{"compound": "orthorhombic YAlGe (1 0 0) surface", "space_group": "Cmcm, no. 63", "system": "slab thickness = 8.1 Å", "method": "LDA", "density of states within about 0.2 eV of the Fermi energy [states/eV per atom]": 0.455}
{"compound": "orthorhombic WMoGeSi3 (0 1 0) surface", "space_group": "Amm2, no. 38", "system": "slab thickness = 4.6 Å", "method": "PBEsol", "remark": "doubtful", "density of states within about 0.2 eV of the Fermi energy [states/eV per atom]": 0.732}
{"compound": "orthorhombic FeCoB (0 1 0) surface", "space_group": "Ima2, no. 46", "system": "slab thickness = 7.5 Å", "method": "PBE", "density of states within about 0.2 eV of the Fermi energy [states/eV per atom]": 0.818, "spin polarization ratio near the Fermi energy [%]": -44.64, "largest atomic spin magnetic moment [μB]": 2.784}
{"compound": "L21 ScCu2In (1 1 0) surface", "system": "slab thickness = 8.9 Å", "method": "PBE", "density of states within about 0.2 eV of the Fermi energy [states/eV per atom]": 0.584}
{"compound": "monoclinic Pd2SiGe (0 0 1) surface", "space_group": "P2_1, no. 4", "system": "slab thickness = 5.4 Å", "method": "PBE", "remark": "doubtful", "density of states within about 0.2 eV of the Fermi energy [states/eV per atom]": 0.264}
{"compound": "C49-TiSi2 (0 0 1) surface", "system": "slab thickness = 5.3 Å", "method": "r2SCAN+rVV10", "density of states within about 0.2 eV of the Fermi energy [states/eV per atom]": 0.424}
{"compound": "rhombohedral CoNiSi4", "space_group": "R-3m, no. 166", "method": "LDA", "density of states within about 0.2 eV of the Fermi energy [states/eV per atom]": 0.185}
{"compound": "NbSe2", "space_group": "P63/mmc", "method": "PBE+D3(BJ)", "density of states within about 0.2 eV of the Fermi energy [states/eV per atom]": 0.855}
{"compound": "α-Nb2C (1 0 0) surface", "space_group": "Pnma, no. 62", "system": "slab thickness = 16.3 Å", "method": "PBEsol", "density of states within about 0.2 eV of the Fermi energy [states/eV per atom]": 0.549}
{"compound": "orthorhombic PdAuSn8", "space_group": "C222, no. 21", "method": "LDA", "density of states within about 0.2 eV of the Fermi energy [states/eV per atom]": 0.384}
{"compound": "fcc Cu (1 1 0) surface", "system": "slab thickness = 7.6 Å", "method": "WC", "remark": "doubtful", "density of states within about 0.2 eV of the Fermi energy [states/eV per atom]": 0.391}
{"compound": "L12 Fe3Ga (1 1 1) surface", "space_group": "Pm-3m, no. 221", "system": "slab thickness = 6.2 Å", "method": "r2SCAN+rVV10", "density of states within about 0.2 eV of the Fermi energy [states/eV per atom]": 0.650, "spin polarization ratio near the Fermi energy [%]": -69.99, "largest atomic spin magnetic moment [μB]": 2.775}
{"compound": "hexagonal WMoN2 (11-20) surface", "space_group": "P-6m2, no. 187", "system": "slab thickness = 5.7 Å", "method": "PBE", "density of states within about 0.2 eV of the Fermi energy [states/eV per atom]": 0.386}
{"compound": "monoclinic NbHfSe2Te2", "space_group": "P2/m, no. 10", "system": "nanosheet, 2 ML", "method": "PBEsol", "density of states within about 0.2 eV of the Fermi energy [states/eV per atom]": 0.555}
{"compound": "trigonal Li5Al4 (11-20) surface", "space_group": "P-3m1, no. 164", "system": "slab thickness = 6.7 Å", "method": "r2SCAN", "density of states within about 0.2 eV of the Fermi energy [states/eV per atom]": 0.402}
{"compound": "orthorhombic Pt2GeSi (1 0 0) surface", "space_group": "Pmn2_1, no. 31", "system": "slab thickness = 3.6 Å", "method": "PBEsol", "density of states within about 0.2 eV of the Fermi energy [states/eV per atom]": 0.531}
{"compound": "trigonal In2GaS4", "space_group": "P3m1, no. 156", "method": "PBEsol+D3(BJ)", "density of states within about 0.2 eV of the Fermi energy [states/eV per atom]": 0.423}
{"compound": "B1 HfC (0 0 1) surface", "system": "slab thickness = 20.9 Å", "method": "LDA", "density of states within about 0.2 eV of the Fermi energy [states/eV per atom]": 0.121}
{"compound": "rocksalt TiN (1 1 0) surface", "space_group": "Fm-3m, no. 225", "system": "slab thickness = 10.3 Å", "method": "LDA", "density of states within about 0.2 eV of the Fermi energy [states/eV per atom]": 0.444}
{"compound": "rhombohedral AuGaPAs", "space_group": "R3m, no. 160", "method": "PBE", "density of states within about 0.2 eV of the Fermi energy [states/eV per atom]": 0.403, "Fermi velocity averaged over the Fermi surface [10⁵ m/s]": 6.123}
{"compound": "orthorhombic VOClBr", "space_group": "Imm2, no. 44", "system": "nanosheet, 2 ML", "method": "vdW-DF-C09", "density of states within about 0.2 eV of the Fermi energy [states/eV per atom]": 0.439, "spin polarization ratio near the Fermi energy [%]": 99.86, "largest atomic spin magnetic moment [μB]": 1.120}
{"compound": "vacancy-ordered double perovskite Rb2WCl6 (1 1 1) surface", "system": "slab thickness = 22.7 Å", "method": "PBE", "density of states within about 0.2 eV of the Fermi energy [states/eV per atom]": 1.203}
{"compound": "Ni2ZnGa", "system": "(110) slab, ca. 8 Å thick, outermost gallium exchanged for indium", "method": "PBEsol", "density of states within about 0.2 eV of the Fermi energy [states/eV per atom]": 0.553}
{"compound": "hexagonal LiCu2Cd", "space_group": "P6_3/mmc, no. 194", "method": "PBEsol", "density of states within about 0.2 eV of the Fermi energy [states/eV per atom]": 0.306}
{"compound": "orthorhombic Au4Ag (0 0 1) surface", "space_group": "Immm, no. 71", "system": "slab thickness = 22.1 Å", "method": "PBE+D3(BJ)", "density of states within about 0.2 eV of the Fermi energy [states/eV per atom]": 0.273}
{"compound": "orthorhombic W2Ag (0 0 1) surface", "space_group": "Fmmm, no. 69", "system": "slab thickness = 20.8 Å", "method": "WC", "density of states within about 0.2 eV of the Fermi energy [states/eV per atom]": 0.778}
{"compound": "MoVS4", "space_group": "Pmma", "system": "sheet, 3 layers", "method": "r2SCAN", "density of states within about 0.2 eV of the Fermi energy [states/eV per atom]": 0.493}
{"compound": "trigonal FeCo2", "space_group": "P-3m1, no. 164", "method": "rSCAN", "density of states within about 0.2 eV of the Fermi energy [states/eV per atom]": 0.706, "Fermi velocity averaged over the Fermi surface [10⁵ m/s]": 4.236, "spin polarization ratio near the Fermi energy [%]": -61.98, "largest atomic spin magnetic moment [μB]": 2.841}
{"compound": "Al2Ni", "space_group": "P-3m1", "system": "(11-20) surface, 9.7 Å film", "method": "WC", "remark": "doubtful: the k-mesh, or the interpolation on it, may be too coarse", "density of states within about 0.2 eV of the Fermi energy [states/eV per atom]": 0.559}
{"compound": "MgMnGe", "space_group": "P4/nmm", "system": "(100) surface, 5.8 Å film", "method": "RPBE", "density of states within about 0.2 eV of the Fermi energy [states/eV per atom]": 0.677, "spin polarization ratio near the Fermi energy [%]": -3.52, "largest atomic spin magnetic moment [μB]": 3.127}
{"compound": "rutile WO2 (0 0 1) surface", "space_group": "P4_2/mnm, no. 136", "system": "slab thickness = 6.7 Å", "method": "PBEsol", "density of states within about 0.2 eV of the Fermi energy [states/eV per atom]": 0.162}
{"compound": "ZrN", "system": "(10-10) film, about 8 Å thick, with P for the outermost N", "method": "PBEsol", "density of states within about 0.2 eV of the Fermi energy [states/eV per atom]": 0.458}